DFT results

Compound, Symmetry, Case, Theory, Result
HfFe₂Al, Fm3̄m, -2% uniaxial strain along [110], HSE06, net magnetic moment 0.25 μB/atom
Cr₃Fe, Cmcm, -1.6% biaxial strain in the (001) plane, PET-OMat-S (machine-learned potential), volume 11.2 Å³/atom
NbWAu₈, P4/m, -, optB88-vdW, density of states within about 0.2 eV of the Fermi level 1.013 states/eV per atom
Ag₂MgSiS₂Se₂, C2, -, PBEsol, mean electron effective mass 0.17 m_e
AsSe2, C2/m, at 2 GPa, rev-vdW-DF2, volume 23.7 Å³/atom
A15 Nb₃Au, -, +0.75% uniaxial strain along [001], rMS-RPBEl, density of states within about 0.2 eV of the Fermi level 1.467 states/eV per atom
CaRuIn, Pnma, -, r²SCAN, density of states within about 0.4 eV of the Fermi level 0.814 states/eV per atom; shear modulus (Hill average) 24.38 GPa; Young's modulus (Hill average) 65.91 GPa; Poisson's ratio (Hill average) 0.352; longitudinal speed of sound in a polycrystal 4.061 km/s; transverse speed of sound in a polycrystal 1.942 km/s
Ni6PtPd, Fm-3m, -, PBEsol, formation energy -0.02 eV/atom
CsAgS3, C2/c, -1% biaxial strain in the (001) plane, HSE06, longest distance from Ag to its first shell of neighbours 2.369 Å; strain normal to the (001) plane 0.615 %
ZrMoSi, P6̄2m, -, PBEsol, volume 16.4 Å³/atom
La₂Pd₂In, P4/mbm, -, MACE-MPA-0 (machine-learned potential), volume 25.3 Å³/atom
CsUCuSe₃, Cmcm, +1% biaxial strain in the (100) plane, HSE06, largest spin moment on one atom 1.947 μB
ScTiTa₂O₈, P2, -, HSE06, largest spin moment on one atom 0.871 μB
Ti₄TaGe₅, P4/mmm, -, PET-OMat-S (machine-learned potential), formation energy -0.31 eV/atom
YbFCl, P4/nmm, -, SCAN, volume 15.5 Å³/atom
Ag₅Si, P6̄2m, -, HSE12s, density of states within about 0.2 eV of the Fermi level 0.293 states/eV per atom